DFT results

With HSE06 on r2SCAN geometries, we obtain for InGaZnO4:Ce (R3m, 11.1% substitution on the Zn site, [Ce] = 1.4×10²¹ cm⁻³) (Ga and Zn on separate crystal planes, periodically arranged neutral dopants, cell fixed to the undoped r2SCAN one, spin-orbit interaction omitted) (remark: this method missed its lab check) an optical effective mass of the electrons of 0.449 m_e and a unscreened plasma energy of 2.04 eV.

With r2SCAN+rVV10, we obtain for one Ar atom in a-SiOₓ (x = 1.5, Si44O66 model) (at rest in the lowest-energy site of one cell, centered 3.26 Å from the nearest atom of the pristine glass, shortest contact Ar–O 3.27 Å) (remark: the glass is a bond-switching model) a harmonic wavenumber of the guest with the glass held still (highest mode) of 70 cm-1, a harmonic wavenumber of the guest with the glass held still (2nd highest mode) of 50 cm-1 and a harmonic wavenumber of the guest with the glass held still (3rd highest mode) of 40 cm-1.

With r2SCAN+rVV10//rev-vdW-DF2, we obtain for the reaction HfH(cyclo[CCHCHCHCH])(Cp)* → HfH(Cp)* + cyclo[CCHCHCHCH]* on Hf/N-terminated HfN(100) (remark: the same calculation in rev-vdW-DF2 missed its lab check; the saddle has no imaginary mode on a rigid slab) an activation barrier from the adsorbed reactant of 1.48 eV.

Calculations on the gas-phase ligand exchange TaCp(CO)4 + AlCl3 → TaCl(CO)4 + AlCpCl2 with PW6B95-D3(BJ)//ωB97X-D3(BJ) (remark: not checked against measurements) yield a reaction enthalpy at 298 K of 138.9 kJ/mol.

Calculations on the band of the N-C stretch of CH2 bonded to C and N (mixed with the N-C stretch of CH3 bonded to N; the lower in wavenumber of 2 such; one mode per cell) at the reacting site after the step Ge-H* + Hf(NEtMe)4 → Ge-Hf(NEtMe)3* + HNEtMe on Ge(100)-(2×1), with one H on each dimer atom (1.3 nm² cell) with DFT-PBEsol (remark: not checked against measurements; the product may have lower forms; rough, from few k-points) yield an infrared intensity (per cell, summed over both in-plane directions) of 20 km/mol.

Calculations on Nb on W's site next to O on Se's site in 2H-WSe2 in P63/mmc (2H polytype, at the measured lattice, charge -1, Cs symmetry, local vibrational mode: the highest of 5) with DFT (r2SCAN) yield an isotope shift of the harmonic wavenumber (¹⁸O in place of ¹⁶O at the defect's O) of -27.7 cm-1.

With DFT (r2SCAN), we obtain for a Zn atom (bonded to 4 O at 1.87 to 2.08 Å) in amorphous Ga-Zn mixed oxide with a molar Ga-to-Zn ratio of 1:1 (defect-free quenched configuration #3) (remark: such values missed their lab check; a learned potential made the glass) a quadrupole coupling C_Q of ⁶⁷Zn of -22.5 MHz and a field-gradient asymmetry η of 0.50.

With r2SCAN-D4//ωB97X-D3(BJ), we obtain for the gas-phase dissociation Sc(OH)(OEt)2 → Sc(OEt)2 + OH (remark: not checked against measurements) a bond dissociation energy at 0 K of 5.26 eV.